## calcium hafnium bromide CaHfBr₆ [Pmma, no. 51]
SevenNet-0+D3(BJ) (machine-learned potential) results
bulk modulus B: 24 GPa

## Al₄Ga₃BN₈ [Cm, no. 8], lead-for-gallium substitution (site 2 of 2), 1 in 12
DFT (LDA) results
net spin magnetic moment per cell: 0.994 μB
maximum site-projected spin moment: 0.343 μB